According to DFT-PBEsol, a neutral I vacancy (next to 2 Mg and 1 V) in a sheet of MgVI4 (36-atom cell, from the pure elements) has a defect formation enthalpy ΔH_f of 3.2 eV.
At the DFT-r2SCAN level, a neutral V_P center (site 6 of 6) in Ga7P6As (Cm) (28-atom cell, chemical potentials of the pure elements) shows a defect formation enthalpy ΔH_f of 3.7 eV.
At the PBEsol+D3 level, a neutral Al_In center in InAl2BN4 (P-42m) (32-atom cell, chemical potentials of the pure elements) (remark: doubtful: it includes the strain energy of another functional's geometry) shows a defect formation enthalpy ΔH_f of -3.6 eV.
According to SevenNet-l3i5 (machine-learned potential), a neutral Mg_Ni center in SrMg11Ni (C2/m) (52-atom cell, chemical potentials of the pure elements) has a defect formation enthalpy ΔH_f of 0.2 eV.
At the r2SCAN+rVV10 level, a neutral Li_i center in Sc2CrSbO8 (Cmmm) (24-atom cell, chemical potentials of the pure elements) shows a defect formation enthalpy ΔH_f of -3.3 eV.
According to LAK, a neutral Zn_i center in Zn2SnSe4 (P-42m) (28-atom cell, chemical potentials of the pure elements) (remark: doubtful: it includes the strain energy of another functional's geometry) has a defect formation enthalpy ΔH_f of 0.7 eV.
At the DFT-HSE06 level, a neutral Sn-on-Cu antisite (next to 10 Cu and 2 Sn) in Cu8Sn (I4/mmm) (27-atom cell, Cu-rich) (remark: doubtful: it includes the strain energy of another functional's geometry) shows a defect formation enthalpy ΔH_f of 1.3 eV.
According to DFT-PBEsol, a neutral Sb_Au center (4-fold site) in Au3Sb2 (P2_1/c) (antimony-rich, 30 atoms/cell) has a defect formation enthalpy ΔH_f of 0.3 eV.
According to r2SCAN+D3(BJ), a neutral La-on-Au antisite in LiLa2AuO2Te2 (P-4m2) (32-atom cell, from the pure elements) (remark: doubtful: it includes the strain energy of another functional's geometry) has a defect formation enthalpy ΔH_f of -0.9 eV.
According to DFT-r2SCAN, a neutral V_Ag center (site 2 of 7) in MgAg14Al (Amm2) (32-atom cell, chemical potentials of the pure elements) (remark: doubtful: it includes the strain energy of another functional's geometry) has a defect formation enthalpy ΔH_f of 0.7 eV.
According to DFT-HSE06, a neutral H_i center in Ti2RuZn (P4/mmm) (32-atom cell, chemical potentials of the pure elements) (remark: doubtful: it includes the strain energy of another functional's geometry) has a defect formation enthalpy ΔH_f of 0.2 eV.
According to DFT (LDA), a neutral O_i center in Ba2ScTaO6 (P4/mmm) (40-atom cell, chemical potentials of the pure elements) (remark: doubtful: it includes the strain energy of another functional's geometry) has a defect formation enthalpy ΔH_f of 0.0 eV.
At the mBEEF level, a neutral V_La center (site 1 of 3) in La5Pt2Sn (Fmmm) (32-atom cell, chemical potentials of the pure elements) (remark: doubtful: it includes the strain energy of another functional's geometry) shows a defect formation enthalpy ΔH_f of 1.1 eV.
At the SevenNet-0+D3(BJ) (machine-learned potential) level, a neutral Cd_Te center in Cd3S2Te (P3m1) (24-atom cell, chemical potentials of the pure elements) shows a defect formation enthalpy ΔH_f of 1.6 eV.
At the r2SCAN+rVV10 level, a neutral V_Pt center (site 3 of 5) in Ti3CrPt12 (P4/mmm) (32-atom cell, chemical potentials of the pure elements) shows a defect formation enthalpy ΔH_f of 2.2 eV.
According to SOGGA, a neutral Au_In center (11-fold site) in BaAu4In6 (P-6m2) (33-atom cell, chemical potentials of the pure elements) (remark: doubtful: it includes the strain energy of another functional's geometry) has a defect formation enthalpy ΔH_f of 0.3 eV.